Calculated properties

amorphous In-Ga-Zn oxide (In:Ga:Zn = 3:1:2), O atom (bonded to 2 In and 1 Ga; 3.22 Å from the defect) at an O vacancy holding two H (charge +2; as one H on metal and a hydroxyl; the missing O was bonded to 1 In and 2 Zn; nearest metals Zn at 1.9 Å, Zn at 2.0 Å, In at 2.1 Å, In at 3.3 Å and Ga at 3.4 Å) by HSE06 on r2SCAN geometries (remark: such values missed their lab check; a learned potential made the glass) => ¹⁷O NMR quadrupolar coupling parameter C_Q 5.02 MHz
amorphous-state AlOF, ligand transfer F* + AlCl3 → Cl* + AlFCl2, which hands Cl to a top Al atom (originally bonded to 4 F and 2 O), 1.39 nm^2 surface supercell by HSE06-D3(BJ)//r2SCAN+rVV10 (remark: r2SCAN+rVV10 missed its lab check on barriers; a higher saddle may lie on the way; a more strongly bound state lies off this path; one site of one small amorphous model; the saddle covers only part of the step; the saddle may be that of another motion; the starting site has a lower form) => effective activation energy E_a,eff (largest uphill climb from any state to a later one, desorption included) 1.84 eV
bare bixbyite In2O3(111), surface In atom (bonded to 5 O, and to I of the adsorbate; 1.0 Å below the adsorbate-free surface's top heavy atom) beside reacted SiH2I2 (split into H2ISi (on O) and I (on In)), coverage 0.56 per nm² by r2SCAN+rVV10 (remark: other products may be lower) => minimum In–O bond length 2.12 Å, length of the longest indium–oxygen bond 2.30 Å, In–I bond length to the adsorbate 3.04 Å
8-formula-unit SrTiO₃ perovskite supercell with 6 Ba substituted for Sr and 6 Hf for Ti, stress-free monoclinic Cm structure, one SQS configuration by r2SCAN+rVV10 (remark: not checked against measurements) => Ba-site ECoN 11.5, largest Ba displacement magnitude u_max from ideal positions 0.09 Å, ⟨Hf–X⟩ bond length 2.074 Å, min. Hf bond length 2.037 Å, Hf-site ECoN 6, largest Hf displacement magnitude u_max from ideal positions 0.04 Å
Ge(111), with one H on each top Ge atom, etch step (*Ge)SiF3 + H2O(g) → *GeH + SiF3(OH)(g) (H2O breaking the last Si-Ge back bond), 1.25 nm² cell by transition-state theory on RPBE//r2SCAN+rVV10 (remark: r2SCAN+rVV10 missed its lab check on barriers) => log₁₀[r(1 Torr, 25 °C)/s⁻¹] for reaction from the gas phase (r per free site) -21.9, log₁₀[r(1 Torr, 250 °C)/s⁻¹] for reaction from the gas phase (r per free site) -11.5, log₁₀[r(1 Torr, 600 °C)/s⁻¹] for reaction from the gas phase (r per free site) -5.8
MgO (magnesium monoxide) (Fm-3m, No. 225), pair made of a substitutional scandium impurity at the magnesium site and hydrogen at an interstitial site (Sc(Mg)–Hᵢ), minimum-energy configuration at every charge state by DD-r2SCAN (remark: the pair may not be bound; not checked against measurements) => (2+/0) charge transition level above the VBM 5.16 eV, pressure dependence of the (+2/0) level above E_V, d(E_T − E_V)/dP 2 meV/GPa, linear pressure coefficient of E_CBM − ε(+2/0) 63 meV/GPa
β-Si₃N₄(0001) with surface densities of 6.0 nm⁻² for NH₂ and 6.0 nm⁻² for NH, band of the torsion of CH3 bonded to C (one mode per cell) at the reacting site after the step N-H* + Mo(NtBu)2(NMe2)2 → N-Mo(NtBu)2(NMe2)* + HNMe2, supercell cross-section 1.5 nm² by rev-vdW-DF2 (remark: such values missed their lab check in r2SCAN+rVV10; the product may have lower forms) => harmonic frequency ω 270 1/cm
hydroxyl-covered wurtzite-type ZnO(0001) bearing 5.6 bridge-bonded OH groups per square nanometer, I atom (bonded to Zn of the surface; accepting an H bond from O; one of 2 alike) of reacted SiH2I2 (split into SiH2 (on O) and 2 × I (on Zn)), coverage = 0.92/nm2 by HSE06 ΔSCF on r2SCAN+rVV10 geometries (remark: not checked against measurements; the slab has an unscreened polarization field; other products may be lower) => I 3d5/2 XPS chemical shift referenced to the I atom bonded to Si in the free SiH₂I₂ molecule -4.18 eV
aqueous cleavage of the Si-N bond of Si(SiH3)(NH2)2-NHSiH3 (a cluster model of silicon-rich nitride) by HF with H3O⁺, extra explicit H2O: 3, etchant: 1 mol/L, preassociated, mechanism: associative, path: alternative to lowest found by LC-ωPBE-D3(BJ)/SMD//B3LYP-D4 (remark: this method missed its lab check; rough, as a constrained structure stands in for a saddle; ωB97M-V's Si-N barriers are far below those from measured etch rates) => activation free energy at 25 °C (largest rise from the reactants or any earlier minimum) 49.6 kJ/mol
crystalline SiGe (F-43m) containing 6.25 Be_Si impurities per hundred Si sites (1.5×10²¹ cm⁻³), ordered alloy, neutral dopants in a periodic supercell, undoped r2SCAN lattice parameters, without SOC by TASK on r2SCAN geometries (remark: the same calculation in HSE06 missed its lab check) => optical effective mass of the undoped host at the same hole concentration in the rigid-band approximation 0.364 m₀, unscreened intraband plasma energy ħω_p of the dopant-free host with the Fermi level rigidly shifted to the same hole density 3.33 eV
zinc-blende gallium monoarsenide (F-43m, No. 216), pair made of antisite arsenic on the gallium sublattice and a substitutional magnesium impurity at the gallium site (AsGa–MgGa), minimum-energy configuration at every charge state by hybrid DFT (HSE06) => Fermi level above E_V at which the stable charge state changes between 0 and -1, for a hydrostatic volume change of -1.5% 1.073 eV, Fermi level above E_V at which the stable charge state changes between 0 and -1, for a hydrostatic volume change of +1.5% 1.023 eV, thermodynamic transition level 0/-1 above the valence band edge for -2% biaxial strain on (001), in the most stable defect orientation 0.986 eV, thermodynamic transition level 0/-1 above the valence band edge for +2% biaxial strain on (001), in the most stable defect orientation 0.859 eV, (0/-1) charge transition level above the VBM at -1% strain under uniaxial stress along [110], most favorable defect orientation 0.983 eV, (0/-1) charge transition level above the VBM at +1% strain under uniaxial stress along [110], most favorable defect orientation 0.991 eV
a-InGaZnO₄ obtained at a quenching rate of 3 K ps⁻¹, Zn atom (neighbours O at 1.89, 2.00 and 2.07 Å; H at 1.56 Å; nearest metal Zn at 2.71 Å; 1.56 Å from the defect) at an O vacancy holding one H (charge -1; as H on metal; the missing O was bonded to 2 In and 1 Zn; nearest metals In at 1.8 Å, In at 1.9 Å, Zn at 2.2 Å, Ga at 3.3 Å and Zn at 3.5 Å) by HSE06 on r2SCAN geometries (remark: such values missed their lab check; a learned potential made the glass; it may ionize in a larger cell; metals trap two of the electrons, and in HSE06 such forms are almost never as stable as charge +1; the sign means little, as η is near 1) => zinc-67 quadrupolar coupling C_Q -20.6 MHz, η_Q 0.90
TaAl₃ (tantalum trialuminide) (I4/mmm, No. 139), tI8 D0₂₂, shear loading on (001) toward [110], all other stresses relaxed by DFT (r2SCAN) => interatomic distance of the most elongated Ta-Al neighbor pair at 17.5% applied shear strain 3.106 Å
GaP (F-43m), recoiling Ga atom, bonded to 4 P, 144-atom cell at 0 K, kicked about 3° off [-1-1-1], 68° from pointing at a bonded neighbour, on a line that passes 2.1 Å from the P atom 4.0 Å ahead by r2SCAN molecular dynamics (remark: not checked against measurements; from the kinematics of one head-on collision with a free atom) => minimum hydrogen ion kinetic energy to reach the recoil threshold for any stable defect 169 eV, minimum helium ion kinetic energy to reach the recoil threshold for any stable defect 46.4 eV, minimum boron ion kinetic energy to reach the recoil threshold for any stable defect 20.5 eV, minimum fluorine ion kinetic energy to reach the recoil threshold for any stable defect 14.1 eV, minimum argon ion kinetic energy to reach the recoil threshold for any stable defect 10.3 eV, minimum arsenic ion kinetic energy to reach the recoil threshold for any stable defect 9.53 eV
amorphous In-Ga-Zn-O (In:Ga:Zn = 3:1:1), In atom (bonded to 6 O; 3.44 Å from the defect) at interstitial H (charge -1; as H on metal; nearest metals In at 1.9 Å, In at 2.0 Å, Zn at 2.7 Å, Ga at 2.9 Å and In at 3.4 Å) by DFT (r2SCAN) (remark: such values missed their lab check, which had only other elements; a learned potential made the glass; usually not the lowest form at this charge) => ¹¹⁵In C_Q -214 MHz, η_Q 0.36
a single Sn adatom at a close-packed step of Ag(100) by r2SCAN+rVV10 (remark: this method missed its lab check on metal adatoms) => E_ads(step foot) relative to the gas-phase atom (negative = exothermic) -3.788 eV
a shorted capacitor of polar (Pca21) Hf0.5Zr0.5O2 (001) between Ti-ended TiN(111) electrodes, 8 cation planes thick, ordered alloy, rock-salt TiN strained to fit the film, abrupt single-domain model, polarization counted from cubic fluorite, with Ta in place of all the outermost cations and 1/2 O added for each outermost cation at its top interface, at the bottom electrode by spin-polarized r2SCAN+rVV10 on geometries relaxed without spin (remark: the same calculation in r2SCAN+rVV10 missed its lab check; includes any change in the interface's bonding) => n-type SBH difference between polarization states (away from minus toward the electrode) 0.51 eV
gaseous SeO2F2, name: difluorodioxoselenium by G0W0@ωB97X-D3(BJ)//ωB97X-D3(BJ) (remark: not checked against measurements) => IE of occupied level 8, numbered from the top with degenerate levels merged 20.2 eV, IE of occupied level 9, numbered from the top with degenerate levels merged 23.6 eV, IE of occupied level 10, numbered from the top with degenerate levels merged 32.1 eV, IE of occupied level 11, numbered from the top with degenerate levels merged 33.9 eV, IE of occupied level 12, numbered from the top with degenerate levels merged 39.0 eV, IE of occupied level 13, numbered from the top with degenerate levels merged 40.2 eV
amorphous In-Ga-Zn oxide (In:Ga:Zn = 2:1:3), O atom (bonded to 2 In and 2 Zn at 1.88 to 2.16 Å), defect-free, quenched sample 6 by HSE06 on r2SCAN geometries (remark: such values missed their lab check; a learned potential made the glass) => ¹⁷O NMR quadrupolar coupling parameter C_Q 0.92 MHz
intermediate of the gas-phase ligand exchange MoF₅ + Al(N(CH₃)₂)3 → Mo(N(CH₃)₂)F₄ + Al(N(CH₃)₂)2F, spin doublet, holding both the reactant bond and the product bond by PBE0-D3(BJ)//ωB97X-D3(BJ) (remark: not checked against measurements) => H − H(separated reactants) at 298 K -205.0 kJ/mol
Ga vacancy near the Al₂O₃/As-terminated In₀.₅Ga₀.₅As(001) interface, 5.4 Å into the In0.5Ga0.5As from interface 2, the lower As-terminated (001) face of In0.5Ga0.5As against Al2O3, at a site bonded to 4 As, Fermi level at the VBM of In0.5Ga0.5As, against α-Ga by hybrid DFT (HSE06) (remark: one site in one model; the defect moves or rebonds away from this site; not converged with the cell's size; a hybrid's energy for a metal is a doubtful reference; not checked against measurements) => formation energy, charge state +1 2.31 eV
reaction Rh(hfac)(CO)2* → Rh(hfac)(CO)* + CO* on Rh(100), hfac: hexafluoroacetylacetonate by RPBE//rev-vdW-DF2 => barrier height from the adsorbed reactant to the transition state 0.19 eV, transition-state energy referenced to the vapour-phase reactant -1.18 eV
hexagonal lanthanum sesquioxide (P-3m1, No. 164), substitutional nickel impurity at the lanthanum site (NiLa), spin state with total moment 3 μB for defect charge 0 and 2 μB for defect charge -1 by DFT (r2SCAN) (remark: the carrier changes its orbital on the way; the host also self-traps holes; such barriers missed their lab check, and real ones can be far lower) => Marcus hole-capture barrier, q = -1 0.02 eV
Cl segregated to the (21-31) twin boundary of hcp Ru, solute swapped for a Ru atom 0.9 Å from the plane of the boundary, one per 0.93 nm² of boundary area by DFT (r2SCAN) (remark: this method missed its lab check) => segregation energy from substitutional solution in bulk ruthenium (negative when the solute is bound) -1.96 eV
amorphous Ga-Zn-O with Ga:Zn = 1:2, Zn atom (bonded to 4 O; 3.21 Å from the defect) at an O vacancy holding two H (charge 0; as two H on metals; the missing O was bonded to 1 Ga and 3 Zn; nearest metals Zn at 2.0 Å, Ga at 2.2 Å, Zn at 2.3 Å, Zn at 2.3 Å and Ga at 3.3 Å) by DFT (r2SCAN) (remark: such values missed their lab check; a learned potential made the glass; the sign means little, as η is near 1) => zinc-67 quadrupolar coupling C_Q 31.4 MHz, η_Q 0.91
layered hexagonal (held flat) AlN with Ti on 2.08% of the cation sites and C on 2.08% of the anion sites, stress-free, one quasi-random Al47TiCN47 cell by DFT-PBEsol (remark: not checked against measurements) => energy relative to the wurtzite-type (B4) structure 172.6 meV per formula unit
AlN(10-10) surface with one NH₂ bonded to each topmost Al atom and one H to each topmost N atom, reaction N-H* + BCl3 → N-BCl2* + HCl (first ligand exchange), slab area 0.93 nm² per cell by RPBE//r2SCAN+rVV10 (remark: r2SCAN+rVV10 missed its lab check on barriers) => E(TS) − E(adsorbed reactants) 0.25 eV, ΔE‡ relative to separated reactants -0.13 eV, ΔE‡_rev (from an intermediate) 0.24 eV
gaseous WO2(NEt2)2, name: bis(diethylamido)dioxotungsten by binary-encounter-Bethe (BEB) theory on Hartree-Fock orbitals with an ωB97M-V threshold (remark: not checked against measurements) => Maxwell-averaged electron ionisation rate coefficient ⟨σv⟩ at T_e = 2 eV 5.3e-16 m³/s, Maxwell-averaged electron ionisation rate coefficient ⟨σv⟩ at T_e = 3 eV 4.3e-15 m³/s, Maxwell-averaged electron ionisation rate coefficient ⟨σv⟩ at T_e = 5 eV 3.1e-14 m³/s, Maxwell-averaged electron ionisation rate coefficient ⟨σv⟩ at T_e = 10 eV 1.8e-13 m³/s
the gas-phase abstraction RhH(PF3)4 + NH2 → Rh(PF3)4 + NH3 by r2SCAN-D4//ωB97X-D3(BJ) (remark: the same calculation in ωB97M-V missed its lab check on transition metals' reaction enthalpies) => molar reaction enthalpy Δ_rH at T = 298 K -115.8 kJ/mol
ZrSiO₄ with an amorphous structure, reaction Si-O + NH3 → Si-NH2 + H-O of one molecule with one Si-O bond, for cleavage of an individual 1.64 Å Si–O bond chosen for a low-lying transition state, target Si bearing 4 O, departing O shared by 1 Si and 2 Zr at 100° and 137° to that bond by r2SCAN+rVV10 (remark: barely checked against measurements; a learned potential made the glass; other bonds change too; probably about 0.2 eV too low, to judge by coupled cluster on molecules; the search is unsure in glasses with a metal; includes the molecule's move from another atom, where it may react more easily) => barrier to reaction from the molecule's energetically most favourable state beside the bond 1.19 eV
an O vacancy near the interface of Al2O3 on In-terminated InAs(001), 4.5 Å into the amorphous Al2O3 from interface 2, the lower cation-terminated (001) face of InAs against Al2O3, at a site bonded to 3 Al, Fermi level at the VBM of InAs, against O2 molecules by DFT (r2SCAN) (remark: one site in one model; includes a wider rearrangement of the stack; a nearby site is lower; a lower state of another sort isn't counted; a lower structure may be missing; not checked against measurements) => formation energy, charge state +2 3.64 eV
Si (elemental silicon) (Fd-3m, No. 227), Ta on Si's site at the perfect screw dislocation, Burgers vector 1/2⟨110⟩, line along ⟨110⟩, core structure: glide set, reconstructed with a double period, one defect per 15.4 Å of line by DFT (r2SCAN) => shortest interatomic distance from Ta in the bulk crystal (charge state 0) 2.50 Å, Löwdin charge of Ta in the bulk, charge state 0 0.65 e, Hirshfeld-projected atomic moment of tantalum in the bulk for defect charge 0 0.65 Bohr magnetons, relaxation volume in the bulk, charge state 0 9.9 Å³